Simulation summary

* Sn2ICl3 in C2/m, No. 12: r2SCAN+rVV10 electron effective mass along the b axis 0.38 m_e, me* (22° from [101]) 0.52 m_e, me* (4° from [10−1]) 1.6 m_e
* CaAuZn2 in Cmcm: DFT (r2SCAN) formation enthalpy -0.48 eV atom⁻¹
* Zn2GaSiAs4 in I-42m, No. 121: DFT (r2SCAN) formation enthalpy -0.26 eV atom⁻¹
* LiLaMg2Ge2 in P-3m1, No. 164: DFT (r2SCAN) La 5d orbital occupancy per atom 2.1, occupied La 5d band centre relative to EF -2.45 eV, La 4f orbital occupancy per atom 0.2, occupied La 4f band centre relative to EF -1.38 eV, Ge 4s orbital occupancy per atom 1.5, occupied Ge 4s band centre relative to EF -8.49 eV
* LaBi3V4O16 in C222, No. 21: DFT (r2SCAN) energy above the convex hull 3 meV atom⁻¹, cohesive energy per atom 5.53 eV atom⁻¹, crystallographic density Dx 5.83 g/cc, formation energy per atom including spin-orbit coupling -2.333 eV atom⁻¹
* Rb3PbF7 in Cm: DFT (r2SCAN) formation enthalpy -2.66 eV atom⁻¹
* Cu2HgIn2S5 in Cm, No. 8: DFT (r2SCAN) mean Bader atomic volume of copper 14.3 Å3, mean Bader atomic volume of mercury 24.6 Å3, mean Bader atomic volume of indium 19.1 Å3, mean Bader atomic volume of sulfur 26.0 Å3
* Ba3Cr2TaO9 in Ama2, No. 40: r2SCAN+U unsigned quadrupole coupling constant (QCC) of Ta 321 MHz, maximum tantalum nuclear quadrupole resonance (NQR) frequency 67.6 MHz
* Sr2CaPt in Cmcm, No. 63: r2SCAN+rVV10 mean Bader effective charge QB of Sr 1.05 e, mean Bader effective charge QB of Ca 0.60 e, mean Bader effective charge QB of Pt -2.69 e
* PrNiB4 in I4/mmm: DFT (r2SCAN) 11 component of the elastic stiffness tensor in Voigt notation 368 GPa, 12 component of the elastic stiffness tensor in Voigt notation 108 GPa, 13 component of the elastic stiffness tensor in Voigt notation 69.5 GPa, 33 component of the elastic stiffness tensor in Voigt notation 462 GPa, 44 component of the elastic stiffness tensor in Voigt notation 140 GPa, 66 component of the elastic stiffness tensor in Voigt notation 163 GPa
* Tl3AgMn2Cl9 in P-3m1, No. 164: r2SCAN+U+rVV10 occupied Mn 3d band centre relative to EF -3.76 eV, Cl 3p orbital occupancy per atom 5.5, occupied Cl 3p band centre relative to EF -2.86 eV
* ZrNbMn in I4mm, No. 107: DFT (r2SCAN) saturation magnetization 0.51 T, Fermi-level spin polarization -17 %
* Tl2SrFeBr6 in P-1, No. 2: hybrid DFT (HSE06) computed smallest direct band-gap energy Eg,dir 3.78 eV, computed Eg (with SOC) 3.69 eV
* 4H-germanium in P6_3/mmc, No. 194: DFT (r2SCAN) Ge 4s orbital occupancy per atom 1.3, band center ε_4s − E_VBM of occupied Ge states -9.44 eV, Ge 4p orbital occupancy per atom 2.7, band center ε_4p − E_VBM of occupied Ge states -3.90 eV
* TlEuW2O8 in C2/c, No. 15: DFT (r2SCAN) mean Bader effective charge QB of Tl 0.86 e, mean Bader effective charge QB of Eu 2.22 e, mean Bader effective charge QB of W 3.07 e, mean Bader effective charge QB of O -1.15 e
* CsMnScSe3 in Cmcm, No. 63: r2SCAN+rVV10 shifted to the HSE06 gap n(0) 2.40, high-frequency dielectric constant ε∞ 5.78, RI at 589 nm 2.64, long-wavelength Δn 0.237, double refraction for 589 nm light 0.399, direct absorption onset at α = 1 μm⁻¹ 2.74 eV
* CoPO4·H2O in C2/c, No. 15: hybrid DFT (HSE06) computed smallest direct band-gap energy Eg,dir 2.89 eV
* Ca2ZrTiO6 in P2_1/c, No. 14: DFT (r2SCAN) formation enthalpy -3.51 eV atom⁻¹
* MgZn14Ga in Amm2: DFT (r2SCAN) real part of the dielectric function at 633 nm -39, imaginary part of the dielectric constant at a wavelength of 633 nm 48
* Ti6FeS2 in P-62m, No. 189: DFT (r2SCAN) shear modulus 84.0 GPa, tensile modulus 211 GPa, Poisson's ratio 0.26, crystallographic density Dx 5.21 g/cc, incompressibility K 146 GPa, universal anisotropy 0.13
* Y(CN2)F in Cmcm, No. 63: DFT (r2SCAN) shear modulus 54.0 GPa, tensile modulus 135 GPa, Poisson's ratio 0.25, crystallographic density Dx 4.17 g/cc, incompressibility K 85.8 GPa, universal anisotropy 0.47
* C8H12BrNO3 in P1, No. 1: r2SCAN+rVV10 electron band mass 5.20 m_e
* CsMoF4 in P2_1/c, No. 14: r2SCAN+U electron DOS effective mass 2.5 m_e, effective density of states in the conduction band at room temperature 9.8e+19 per cm³, energy distance to the next-lowest conduction band with the same spin orientation 0.60 eV, hole effective mass mp* 43 m_e, mh* (DOS) 30 m_e, Nv at room temperature 4.1e+21 per cm³
* C20H8N2S4 in P2_1, No. 4: r2SCAN+rVV10 shifted to the HSE06 gap computed optical absorption onset relative to Eg 0.19 eV, direct absorption onset at α = 10 μm⁻¹ 2.70 eV, α_direct at λ = 589 nm 0.00 per μm, theoretical maximum power conversion efficiency of a 0.5 μm thick solar cell from direct absorption 8.9 %
* Ca5Ta4O15 in P-3c1, No. 165: DFT (r2SCAN) basal-plane hole effective mass 4.7 m_e, effective mass of holes in the c direction 5.5 m_e
* Li7NbO6 in R3: DFT (r2SCAN) shear modulus 62.5 GPa, tensile modulus 156 GPa, Poisson's ratio 0.25, crystallographic density Dx 3.08 g/cc, incompressibility K 102 GPa, universal anisotropy 0.42
* SrCaMgIn in F-43m, No. 216: DFT (r2SCAN) imaginary part of the dielectric constant due to interband transitions at 0.5 eV 63, imaginary part of the dielectric constant due to interband transitions at 0.75 eV 30, imaginary part of the dielectric constant due to interband transitions at 1 eV 20, imaginary part of the dielectric constant due to interband transitions at 1.25 eV 14, imaginary part of the dielectric constant due to interband transitions at 1.5 eV 13, imaginary part of the dielectric constant due to interband transitions at 2 eV 19
* C16H19BrN2O in P-1, No. 2: r2SCAN + SOC spin splitting of the valence band 0.00 meV, valence-band spin-splitting constant 0.00 eV Å, SOC-induced conduction-band spin splitting 0.00 meV, spin-splitting parameter α of the conduction band 0.00 eV Å
* RbPuTiBr6 in Cc: r2SCAN+U+rVV10 formation enthalpy -1.77 eV atom⁻¹
* Ni5Ga3 in Cmmm, No. 65: DFT (r2SCAN) bulk modulus K 188 GPa
* Cs2UCl2F4 in C2/m, No. 12: r2SCAN+U distance between the nearest uranium and fluorine atoms 2.14 Å, distance between the nearest uranium and chlorine atoms 2.75 Å, distance between the nearest cesium and fluorine atoms 3.07 Å
* CuOs2F12 in P-1, No. 2: r2SCAN+rVV10 electron DOS effective mass 25 m_e, effective density of states in the conduction band at room temperature 3.2e+21 per cm³, energy distance to the next-lowest conduction band with the same spin orientation 0.89 eV, hole effective mass mp* 15 m_e, in-plane hole mass 17 m_e, mh* (DOS) 13 m_e